With rVV10, we obtain for HfPtS4 (P2/m) (+2.4% biaxial strain in the (100) plane) a theoretical minimum direct band gap of 0.907 eV.

With SevenNet-0 (machine-learned potential), we obtain for TaTiO4 (Cmmm, #65) (+0.5% isotropic strain within the (100) plane) an energy difference ΔE with respect to the unstrained lattice of 0.740 meV/atom and an average of the two in-plane principal stresses (tension taken as positive) of 2.052 GPa.